* Ga$_{5}$P$_{2}$Sb$_{3}$ in R3m, (11-20) surface plane, 4.1 Å thick film: r2SCAN meta-GGA ionization potential (IP) 5.3 eV
* Mg$_{3}$Sc$_{2}$Au$_{2}$Zn intermetallic in P-4m2, Ni substitutional on Zn, 1 out of 4: DFT (PBEsol) electronic density of states near the Fermi level (within about 0.4 eV) 0.505 states/eV per atom
* titanium vanadium germanide (Ti$_{2}$VGe$_{6}$) in C222: DFT (PBEsol) electronic density of states near the Fermi level (within about 0.4 eV) 0.417 states/eV per atom
* delta-AuSn in P6$_{3}$/mmc: HSE06 hybrid DFT electronic density of states near the Fermi level (within about 0.4 eV) 0.299 states/eV per atom
* La$_{2}$BiSbO$_{8}$ in C2: SevenNet-0+D3(BJ) (machine-learned potential) aggregate shear-wave velocity V$_{S}$ 2.683 km/s, Debye temperature derived from elastic moduli 366.5 K
* Sc$_{3}$Ir$_{2}$Co intermetallic in P-3m1, (10-10) surface plane, 7.7 Å thick film: HISS magnetic moment 0.2 Bohr magnetons per atom
* HfAuAl intermetallic in P-6m2, neutral Au antisite on the Hf site, vs. pure elements, 36 atoms/cell: TM (remark: doubtful: it includes the strain energy of another functional's geometry) formation energy 1.4 eV
* manganese bismuth oxide (MnBiO$_{4}$), (110)-oriented slab, thickness ≈ 8 Å, indices referred to the ordered cell, S substituted for the outermost O: DFT (PBEsol) electronic density of states near the Fermi level (within about 0.2 eV) 0.252 states/eV per atom, near-E$_{F}$ spin polarization 91.57 %, maximum site-projected spin moment 2.044 μ_B
* indium gallium selenide (InGa$_{3}$Se$_{4}$), neutral vacant In site in a sheet, cell size N$_{atoms}$ = 32: DFT (PBEsol) (remark: doubtful) E$_{vac}$ − E$_{F}$ 5.7 eV
* cadmium zinc oxide (Cd$_{5}$ZnO$_{6}$) in C2/m, (010) surface plane, 14.7 Å thick film: HISS calculated minimum direct band gap 1.505 eV
* V$_{8}$Zn intermetallic in I4/mmm, neutral vacant vanadium site (next to 13 V and 1 Zn), zinc-rich, 27 atoms/cell: DFT (PBEsol) formation energy 2.8 eV
* Ni$_{3}$Fe$_{2}$Cu$_{3}$ intermetallic in Cmmm: EAM (force field) Debye temperature derived from elastic moduli 384.4 K
* Cr$_{2}$Mn intermetallic, (0001)-oriented slab, roughly 12 Å in thickness, a {111} face of the cubic parent, outermost chromium substituted with molybdenum: PBEsol+SOC electronic density of states near the Fermi level (within about 0.2 eV) 1.198 states/eV per atom, maximum site-projected spin moment 0.955 μ_B, maximum magnitude of the site-projected orbital moment 0.010 μ_B
* YAu$_{2}$In intermetallic, (11-20)-oriented slab, thickness ≈ 9 Å, indices referred to the ordered cell, Pt substituted for the outermost Au: DFT (PBEsol) E$_{vac}$ − E$_{F}$ 4.0 eV
* Heusler ZrCo$_{2}$Al, Pb substitutional on Al, 1 out of 8: r2SCAN meta-GGA electronic density of states near the Fermi level (within about 0.4 eV) 0.427 states/eV per atom, near-E$_{F}$ spin polarization 51.88 %, total spin moment m$_{s}$ of the cell 9.001 μ_B, maximum site-projected spin moment 0.944 μ_B
* SrLaAuGe in F-43m: HSE06 hybrid DFT calculated E$_{gap}$ 0.0 eV
* hexagonal perovskite Ba$_{5}$Ta$_{4}$O$_{15}$, H substitutional on O (site 3 of 3), 1 out of 15: r2SCAN meta-GGA (remark: doubtful) average distance from the dopant site to its nearest neighbor 2.030 Å
* TaNb$_{6}$C$_{3}$N$_{4}$ in Cm, O substitutional on N (site 4 of 4), 1 out of 12: SevenNet-0 (machine-learned potential) substitutional energy -1.6 eV
* Zr$_{4}$Sn intermetallic in Imma: r2SCAN meta-GGA electronic density of states near the Fermi level (within about 0.4 eV) 1.067 states/eV per atom
* filled skutterudite CaFe$_{4}$Sb$_{12}$, neutral Ca self-interstitial, vs. pure elements, 34 atoms/cell: r²SCAN+rVV10 (remark: doubtful: it includes the strain energy of another functional's geometry) formation energy -0.3 eV
* AuIn$_{2}$ intermetallic in I4/mcm: r2SCAN meta-GGA calculated E$_{gap}$ 0.0 eV; vs measured: AuIn2 (Fm-3m): band gap 0 eV (a metal, no gap)
* ZrTi$_{2}$Pt$_{9}$ intermetallic in P4/mmm: r2SCAN meta-GGA unit-cell parameter a 3.957 Å, unit-cell edge length c 11.86 Å
* Hf4Nb2C3N3 in P2/m, neutral Hf vacancy (site 2 of 2), 24-atom cell, from the pure elements: r2SCAN meta-GGA formation energy 4.7 eV
* scheelite-type ScVO4 in I41/a, Ni substituting for Sc, 1 in 10: r2SCAN meta-GGA substitutional energy 9.4 eV
* LiSbS in P2$_{1}$/m, (010) surface plane, 15.2 Å thick film: N12 E$_{vac}$ − E$_{F}$ 3.9 eV
* CuF3, neutral Cu vacancy in a sheet, 32-atom cell: HISS E$_{vac}$ − E$_{CBM}$ 9.3 eV
* LiAg$_{4}$Zn$_{4}$ intermetallic in I4/mmm: HSE03 calculated E$_{gap}$ 0.0 eV
* Na₂InBiI₆ in R3, No. 146, hafnium on the bismuth site (HfBi), on 1 of 4 sublattice sites: HSE06 hybrid DFT calculated maximum bandgap in the neighbourhood of the Fermi energy 1.720 eV, total spin moment m$_{s}$ of the cell 1 μ_B, maximum site-projected spin moment 0.687 μ_B
* CeH₂P₂O₆ in P3̄m1, No. 164, atomically thin sheet, N = 2 layers: HSE06+D3 ionization potential (IP) 7.8 eV
* ScZrRuIn intermetallic in P4mm, Hf substitutional on Sc, 1 out of 8: r²SCAN+D3(BJ)-ATM (remark: doubtful) total spin moment m$_{s}$ of the cell 0.247 μ_B, maximum site-projected spin moment 0.016 μ_B
* Rh$_{7}$Ni intermetallic in Fm-3m, neutral vacant Rh site (next to 2 Ni and 10 Rh), nickel-rich, 32 atoms/cell: DFT-LDA (remark: doubtful: it includes the strain energy of another functional's geometry) formation energy 2.4 eV
* hafnium zirconium carbide (HfZr$_{3}$C$_{4}$) in R-3m, P substitutional on C (next to 6 Zr), 1 out of 16: r2SCAN meta-GGA substitutional energy 0.2 eV